DFT results

DFT (PBEsol) run on CsKZn2As2 (space group P-3m1), (11-20) surface, 6.3 Å film finished: electron affinity (EA) = 2.83 eV
r2SCAN meta-GGA run on tetragonal yttrium scandium nitride (YScN2) (space group I41/amd), (001) slab, 11.6 Å thin film finished: electron affinity (EA) = 2.85 eV
MGGAC run on trigonal cesium gallium bismuth hydride (CsGaBiH) (space group P3m1), (11-20) slab, 11.3 Å thin film finished: electron affinity (EA) = 2.27 eV
HISS run on orthorhombic sodium copper zirconium telluride (NaCuZrTe3) (space group Pnma), (001) slab, 16.3 Å thin film finished: electron affinity (EA) = 4.16 eV
mBEEF run on trigonal Cd1 Ge1 O6 Te1(11-20) (space group P312), 10.1 Å thin film finished: electron affinity (EA) = 6.48 eV
HISS run on copper vanadium fluoride (CuV2F12), oxygen-for-fluorine substitution (site 6 of 6) in a sheet, 2.08% O substitution (remark: doubtful) finished: electron affinity (EA) = 7.96 eV
r2SCAN meta-GGA run on monoclinic vanadium aluminum oxide (VAlO3) (space group P21/m), (001) slab, 14.0 Å thin film (remark: not the ground state) finished: electron affinity (EA) = 5.03 eV
r2SCAN+D3(BJ) run on monoclinic H1 Rb1 S1(010) (space group P21/m), 20.2 Å thin film finished: electron affinity (EA) = 1.26 eV
HSE06 hybrid DFT run on monoclinic ordered Mg0.5Hg0.5Se(010) (space group Cm), 6.4 Å thin film finished: electron affinity (EA) = 3.85 eV
PBEsol+D3 run on tetragonal barium magnesium oxide (BaMgO2) (space group P4/nmm), (100) slab, 11.8 Å thin film finished: electron affinity (EA) = 1.33 eV
DFT (PBEsol) run on Y2Se3 (space group C2/c), (010) surface, 6.0 Å film finished: electron affinity (EA) = 3.24 eV
r2SCAN meta-GGA run on InCrO2 (space group R-3m), (11-20) surface, 6.0 Å film finished: electron affinity (EA) = 3.91 eV
HSE06 hybrid DFT run on In2GaAlTe4 (space group I-42m), (100) surface, 4.1 Å film finished: electron affinity (EA) = 4.49 eV
HSE06+D3(BJ) run on monoclinic Hf1 Se1 Te1 (space group P21/m), 2D sheet, 1L (remark: doubtful: this k-mesh is coarse for a metal) finished: electron affinity (EA) = 4.71 eV
r2SCAN meta-GGA run on tetragonal barium selenide (Ba2Se3) (space group I41md), (110) slab, 12.8 Å thin film finished: electron affinity (EA) = 3.43 eV
DFT (PBEsol) run on orthorhombic lithium sulfide (Li2S) (space group Pnma), (010) slab, 5.6 Å thin film finished: electron affinity (EA) = 2.18 eV
HSEsol run on orthorhombic Be1 Cd2 Se1 Te2(010) (space group Imm2), 6.4 Å thin film finished: electron affinity (EA) = 3.80 eV
HSE06 hybrid DFT run on hexagonal potassium lead phosphide (KPbP) (space group P63mc), (11-20) slab, 8.3 Å thin film finished: electron affinity (EA) = 2.44 eV
DFT-LDA run on Li2PtBr6 (space group P-31m), sheet, 3 layers finished: electron affinity (EA) = 5.34 eV
DFT (PBEsol) run on monoclinic cesium oxide (CsO3) (space group P21/c), (100) slab, 11.6 Å thin film finished: electron affinity (EA) = 3.47 eV
HSE06 hybrid DFT run on Pt1 S5 Se1 Sn2, neutral tin monovacancy (next to 6 S) in a sheet, 27-atom supercell (remark: doubtful) finished: electron affinity (EA) = 4.30 eV
HSE06 hybrid DFT run on orthorhombic ordered Cd0.2Hg0.4Zn0.4Se(010) (space group Imm2), 4.2 Å thin film finished: electron affinity (EA) = 3.69 eV
DFT (PBEsol) run on Bi1 Si1 Te3, neutral tellurium monovacancy in a sheet, 30-atom supercell (remark: doubtful) finished: electron affinity (EA) = 4.30 eV
HISS run on RbCaBrI2 (space group P21/m), (010) surface, 9.2 Å film finished: electron affinity (EA) = 1.88 eV